{"compound": "amorphous InGaZnO4 (cooled at 270 K/ps)", "system": "O atom (bonded to 1 In and 2 Ga; 2.57 Å from the defect) at an O vacancy holding one H (charge +1; as H on metal; the missing O was bonded to 2 In and 1 Ga; nearest metals Ga at 1.9 Å, In at 2.3 Å, In at 2.6 Å, Zn at 2.8 Å and In at 3.1 Å)", "method": "HSE06 on r²SCAN geometries", "remark": "such values missed their lab check; a learned potential made the glass", "¹⁷O C_Q [MHz]": 5.56}